Computed values

According to r²SCAN, B2 CdCa has a shear modulus of 20 GPa and a Young's modulus of 50 GPa.
At the r²SCAN level, Y2Ni15Cu2 (R-3m) shows a volume of 12.3 Å³ per atom.
According to a fit to the RPA's screening (on r2SCAN's bands), In$_4$Sb$_2$Se$_9$ (P2$_1$/m, No. 11) has an inverse range of the screening of 1.19 Å⁻¹.
At the r²SCAN level, PtZnBi (F-43m) shows a formation energy of -0.29 eV per atom.
According to r²SCAN, Ti$_6$As$_2$O (C2/m, No. 12) has a volume of 14.6 Å³ per atom.
At the r²SCAN level, SnBa$_2$GeF$_{12}$ (R$\bar{3}$, No. 148) (spin-unpolarized) shows a volume of 14.2 Å³ per atom.
According to r2SCAN+rVV10, the (210) facet of antiperovskite InY$_3$C has a surface energy of 1.73 J/m².
At the r²SCAN level, NiHfSi$_2$ (P4/nmm, No. 129) (remark: the magnetic order is undecided) shows a net magnetic moment of 0.00 μB per atom.
According to r²SCAN, Pd2Cu13 (P-1) has a net magnetic moment of 0.00 μB per atom.
At the r2SCAN+U level, MgGe(BO3)2 (R-3) shows a density of 4.10 g/cm³ and an energy above competing phases of -3 meV/atom.
At the r2SCAN+rVV10 level, BeCd$_3$Te$_4$ (P$\bar{4}$3m, No. 215) shows a density of 5.69 g/cm³, an energy above competing phases of 29 meV/atom and a cohesive energy of 2.69 eV/atom.
According to r²SCAN, MnCo3B4 (P21/m) has a density of 7.32 g/cm³, an energy above competing phases of 31 meV/atom, a cohesive energy of 5.57 eV/atom and a states at Fermi level of 0.25 per eV per atom.
At the r2SCANh level, In31SbO48 (R3) (no spin) shows a density of 7.28 g/cm³.
As measured, AlAs (F-43m) has an ionisation energy of 6 eV. At the r²SCAN level, the (110) facet of AlAs shows an ionization potential of 5.61 eV.
According to RPBE, NiTaAs (Pnma, No. 62) (remark: +2.54 eV on another face) has an adsorption energy of OOH by RPBE of 2.13 eV.
At the PBE0 level, ScCa$_7$F$_{16}$ (Fm$\bar{3}$m, No. 225) (remark: the magnetic order is undecided) shows a net magnetic moment of 0.04 μB per atom.